[TM] Sn3PtS8 (R-3m), two-dimensional crystal, 2 layers thick: ionization potential = 6.51 eV
[vdW-DF-cx] CuSbSe (Pmn21), (100) surface plane, 3.8 Å thick: ionization potential = 4.58 eV